r2SCAN meta-GGA run on GdCuSi2 (Cmcm) finished: formation energy = -0.62 eV per atom
r2SCAN meta-GGA run on CaCu2Si2 (No. 139) finished: shear modulus = 61 GPa, Young's modulus = 153 GPa
RPBE run on Zr4Ni2N(111) slab (No. 227) finished: adsorption energy of H by RPBE = -0.746 eV
r2SCAN+rVV10 run on Li2Ag5Cd5 (No. 12) finished: volume = 17.8 Å³ per atom
r2SCAN+rVV10 run on Nb5GaSn2(100) slab (No. 140) finished: work function = 4.39 eV
r2SCAN meta-GGA run on Sr3Ga2O6 (I4/mmm), neutral Ga vacancy, Ga-rich finished: formation energy = 7.17 eV
r2SCAN+rVV10 run on CuAu-ordered InGaSb2 (P-4m2) finished: elongation of the equilibrium shape = 1.02, flatness of the equilibrium shape = 1, mean surface energy of the equilibrium shape = 0.61 J/m², formation energy of a 5 nm particle = -0.034 eV per atom, sphericity of the equilibrium shape = 0.94
r2SCAN+rVV10 run on AgCuZnGeTe4 (I-4) finished: shear modulus = 20 GPa, Young's modulus = 54 GPa
r2SCAN meta-GGA run on BaAg (No. 62) finished: mean energy of a set of vacancies = 0.96 eV
r2SCANh run on Sc24In7SbS48 (No. 146) finished: magnetic moment = 0.00 μB per atom
DFT (PBEsol) run on Sc6GaS4 (No. 63) finished: magnetic moment = 0.00 μB per atom
r2SCAN+rVV10 run on Ca2GdO3 (No. 164) finished: magnetic moment = 0.00 μB per atom
r2SCAN meta-GGA run on G-phase Zr6Co7Al16(210) slab finished: surface energy = 2.14 J/m²
HSE06 hybrid DFT run on Gd3ScMo6O24 (No. 1) finished: calculated least direct gap = 4.64 eV, calculated band gap with spin-orbit coupling = 4.62 eV
r2SCAN+U run on SrMnGe2O6 (C2/c), (110) surface finished: surface energy = 0.79 J/m²
r2SCAN meta-GGA run on Fe3Co7 (C2/m), dilute Ge solute finished: heat of solution of Ge = -0.17 eV, heat of solution of Ge at saturation = 0.21 eV, change of volume by one atom of Ge = 2.1 Å³
r2SCAN+rVV10 run on La4InSb2(312) slab (No. 122) finished: surface energy = 1.02 J/m²
band alignment in G0W0 (on r2SCAN's bands) run on chalcopyrite cadmium silicon arsenide(110) slab (No. 122) finished: ionisation energy by G0W0 = 5.76 eV, electron affinity by G0W0 at the most stable face = 4.19 eV; vs observed: CdSiAs2 (chalcopyrite, I-42d): electron affinity 3.85 eV
r2SCAN meta-GGA run on YS2 (C2/m) finished: bulk modulus = 76 GPa
r2SCAN+rVV10 run on YInTe3 (Ama2) finished: formation energy = -1.01 eV per atom
r2SCAN+U run on Bi2MgMnO6 (No. 146), neutral vacant oxygen site (Va_{O}) finished: change of the net moment by a vacancy = 0.00 μB
r2SCAN meta-GGA run on Ni4Si5 (P63/mmc), (20-21) surface, no spin (remark: perhaps lowered by a distortion) finished: surface energy = 1.60 J/m²
derived from HSE06, and from the study of doping limits (r2SCAN+rVV10, against HSE06's band edges) run on InSbS4 (No. 10) finished: span between the two doping limits = 0.78 eV
r2SCAN meta-GGA run on Ge2VO6(110) slab (No. 15) finished: surface energy = 0.61 J/m²
DFT (PBEsol) run on zinc-blende cadmium selenide (No. 216) finished: shear modulus = 15 GPa, Young's modulus = 42 GPa; vs observed: CdSe (F-43m): Young's modulus 53 GPa (film, on GaSb (211)B substrate, nanoindentation); CdSe (P63mc): shear modulus 15.3 GPa
HSE06 hybrid DFT run on Tl2ZnSnS4 (No. 121) finished: calculated least direct gap = 1.27 eV, calculated band gap with spin-orbit coupling = 1.05 eV
r2SCAN0 run on Y16CoW7O48 (No. 1) finished: density = 6.39 g/cm³, energy above competing phases = 55 meV/atom
DFT (PBEsol) run on Nb3Ge2 (No. 127), copper interstitial defect (Cu_{i}) finished: binding energy of one added Cu atom = -1.39 eV, volume that one added Cu atom takes up = 11.4 Å³, change of the cell's net moment with one Cu atom added = 0.00 μB
r2SCAN meta-GGA run on ordered Cd0.25Zn0.75S (No. 121) finished: magnetic moment = 0.00 μB per atom
r2SCAN meta-GGA run on Ru2Ge (Pnma), (010) surface finished: work function = 4.75 eV
HSE06 hybrid DFT run on Pb8Ti7GeO32 (Fmm2) finished: calculated band gap = 2.57 eV
r2SCAN meta-GGA run on B19 WIr(001) slab finished: work function = 5.12 eV